TlCu2InCl6 [R-3], Al substituting for In, 1 in 4; r²SCAN; substitution energy: -1.3 eV
low quartz (silica), substitutional lead impurity at the silicon site, 1-in-9 replacement; GGA-PBEsol; substitution energy: 7.5 eV
InGa4Al3As8 [Pm], Fe substituting for Ga (site 4 of 4), 1 in 16; HSE (remark: doubtful: it includes the strain energy of another functional's geometry); substitution energy: 1.3 eV
SrLaCu2As2 [P-3m1], Ba substituting for Sr, 1 in 4; GGA-PBEsol; substitution energy: 0.2 eV
stannite Cu2CdSiTe4 [I-42m], Ag substituting for Cu, 1 in 8; LAK (remark: doubtful: it includes the strain energy of another functional's geometry); substitution energy: 0.1 eV
AlNbCN [P3m1], substitutional boron impurity at the carbon site, 1-in-9 replacement; HSE; substitution energy: 0.6 eV
ordered Hg₀.₅Zn₀.₅Te [P2], substitutional cadmium impurity at the zinc site (site 2 of 2), 1-in-6 replacement; GGA-PBEsol; substitution energy: 0.1 eV
tetragonal barium tungstate, substitutional sodium impurity at the tungsten site, 1-in-8 replacement; GGA-PBEsol; substitution energy: 13.4 eV
YAl₃C₃ (yttrium aluminum carbide) [P6₃/mmc], substitutional indium impurity at the aluminum site (3-fold site), 1-in-18 replacement; GGA-PBEsol; substitution energy: 2.4 eV
enargite-type copper selenophosphate, substitutional tellurium impurity at the copper site (site 2 of 2), 1-in-12 replacement; DFT-LDA (remark: doubtful: it includes the strain energy of another functional's geometry); substitution energy: 1.7 eV
Rh4SiP [R-3m], Sb substituting for P, 1 in 4; GGA-PBEsol; substitution energy: 2.3 eV
RbK₂BiI₆ (rubidium potassium bismuth iodide) [R3], substitutional barium impurity at the potassium site (site 1 of 2), 1-in-8 replacement; r²SCAN+D4 (remark: doubtful: it includes the strain energy of another functional's geometry); substitution energy: -0.5 eV
pilsenite (Bi₄Te₃), substitutional beryllium impurity at the bismuth site (3-fold site), 1-in-16 replacement; r²SCAN+SOC (remark: doubtful: it includes the strain energy of another functional's geometry); substitution energy: 1.9 eV
zinc blende indium arsenide, substitutional rhenium impurity at the indium site, 1-in-16 replacement; r²SCAN; substitution energy: 3.1 eV
intermetallic WMoRhAl₅ [P4/mmm], substitutional cadmium impurity at the aluminum site (next to 6 Al, 2 Mo, 2 Rh and 2 W), 1-in-20 replacement; optB86b-vdW (remark: doubtful: it includes the strain energy of another functional's geometry); substitution energy: 1.5 eV
InAl₃N₂P₂ [Pm], substitutional tin impurity at the indium site, 1-in-4 replacement; r²SCAN; substitution energy: 1.3 eV
Pd₃Se₄ (palladium selenide) [P1̄], substitutional iodine impurity at the selenium site (5-fold site), 1-in-20 replacement; vdW-DF2 (remark: doubtful: it includes the strain energy of another functional's geometry); substitution energy: 0.3 eV
SrAgO₂ (strontium silver oxide) [P4/mmm], substitutional gold impurity at the silver site, 1-in-8 replacement; SG4; substitution energy: 0.0 eV
IrSnSe [P21/c], In substituting for Sn, 1 in 12; DFT-LDA (remark: doubtful: it includes the strain energy of another functional's geometry); substitution energy: 0.8 eV
cubic cadmium telluride, substitutional germanium impurity at the cadmium site, 1-in-16 replacement; vdW-DF-C09 (remark: doubtful: it includes the strain energy of another functional's geometry); substitution energy: 1.1 eV
Pd5Al3 [Pbam], Sn substituting for Pd (next to 6 Al and 7 Pd), 1 in 20; HSE; substitution energy: 2.3 eV
Ta2Nb10Sn3As [Pmmm], Ga substituting for Sn (next to 12 Nb), 1 in 6; HSE; substitution energy: 0.2 eV
La₄GeAs₂ [I4̄2d], substitutional silicon impurity at the germanium site, 1-in-4 replacement; GGA-PBEsol; substitution energy: 0.4 eV
GaAl₇P₃As₅ [Pm], substitutional zinc impurity at the aluminum site (site 6 of 7), 1-in-14 replacement; PET-MAD-S 1.6 (machine-learned potential); substitution energy: 1.0 eV